r2SCAN+rVV10 run on SrSnO3 perovskite, +3% biaxial strain in the (001) film plane, Pnma symmetry, axes of the pseudocubic cell with a ≤ b (remark: not checked against measurements) finished: a-axis lattice constant = 4.159 Å, lattice parameter b = 4.159 Å, c lattice parameter = 3.954 Å, cell volume per formula unit = 68.38 Å^3, average cation–anion–cation bond angle between linked octahedra = 158.1 degrees
r2SCAN+rVV10 run on Mg-Hf co-doped wurtzite GaN with 8.33% Mg and 8.33% Hf on the cation sites, zero external stress, random alloy modelled by one Ga40Mg4Hf4N48 SQS (remark: not checked against measurements) finished: a-axis lattice constant = 3.229 Å, c-axis lattice constant = 5.189 Å
PBEsol run on polar Pca2₁ phase of HfO2 with 6.25 cat.% Sc and compensating vacancies on 1.56% of O sites, (111) layer biaxially strained by -1%, one Hf30Sc2O63 quasirandom cell, no configurational averaging (remark: not checked against measurements) finished: a-axis lattice constant = 5.195 Å, lattice constant b = 4.995 Å, c-axis lattice constant = 5.046 Å
r2SCAN run on polar orthorhombic (Pca21) Hf0.5Zr0.5O2 with Gd on 6.25% of the cation sites, Sc on 6.25% of the cation sites and compensating vacancies on 3.12% of the O sites, stress-free, one quasi-random Hf14Zr14Gd2Sc2O62 cell (remark: not checked against measurements; the polar phase is strongly distorted) finished: a-axis lattice constant = 5.236 Å, lattice constant b = 5.085 Å, c-axis lattice constant = 5.123 Å
PBEsol run on polar Pca2₁ phase of Hf0.5Zr0.5O2 with 6.25 cat.% Lu and compensating vacancies on 1.56% of O sites, (111) layer biaxially strained by +2%, one Hf15Zr15Lu2O63 quasirandom cell, no configurational averaging (remark: not checked against measurements) finished: a-axis lattice constant = 5.288 Å, lattice constant b = 5.086 Å, c-axis lattice constant = 5.114 Å
r2SCAN+rVV10 run on Ruddlesden-Popper-type Sr2SnO4, zero-stress P42/ncm geometry, axes as in the high-symmetry RP parent cell, a ≤ b finished: a-axis lattice constant = 4.067 Å, lattice parameter b = 4.067 Å, c lattice parameter = 12.485 Å, cell volume per formula unit = 103.26 Å^3
r2SCAN run on layered hexagonal (held flat) GaN with Ca on 8.33% of the cation sites and Ti on 8.33% of the cation sites, stress-free, one quasi-random Ga40Ca4Ti4N48 cell (remark: not checked against measurements) finished: a-axis lattice constant = 3.382 Å, c-axis lattice constant = 4.651 Å
r2SCAN+rVV10 run on gadolinium-doped Al0.83Sc0.17N, rocksalt phase, doping level 16.7% of cation sites, zero external stress, random alloy modelled by one Al32Sc8Gd8N48 SQS (remark: not checked against measurements) finished: a-axis lattice constant = 4.336 Å
LDA run on La-doped wurtzite Al0.83Sc0.17N with La on 8.33% of cation sites, zero external stress, random alloy modelled by one Al36Sc8La4N48 SQS (remark: not checked against measurements) finished: a-axis lattice constant = 3.236 Å, c-axis lattice constant = 5.034 Å
LDA run on anatase TiO2 co-doped with 2 V on Ti and 2 N on O sites per 8 formula units, energetically preferred among sampled configurations, mechanically free, P21 structure, axes a ≤ b of the anatase parent cell (remark: not checked against measurements) finished: a-axis lattice constant = 3.759 Å, lattice parameter b = 3.759 Å, c lattice parameter = 9.270 Å, cell volume per formula unit = 32.74 Å^3, maximum angular distortion of the unit cell from 90° = 0.3 degrees
r2SCAN+rVV10 run on AlN with 16.7% cation-site B doping in the layered-hexagonal (h-BN-type) phase, layers held planar, in-plane cell vectors of the wurtzite phase's (0001) plane scaled by -2% biaxial strain, one special quasi-random Al40B8N48 cell (remark: not checked against measurements) finished: a-axis lattice constant = 2.958 Å, c-axis lattice constant = 5.085 Å
r2SCAN run on BiNi2Y5 in I4/mcm finished: cell parameter a = 7.724 Å, c lattice constant = 13.436 Å